{"formula": "Ge2SnSiO8", "sg": "P1, No. 1", "xc": "r²SCAN", "remark": "doubtful: it includes the strain energy of another functional's geometry", "alloy formation enthalpy from the C2 parent compounds GeSiO4 and GeSnO4 [meV atom⁻¹]": -1.732}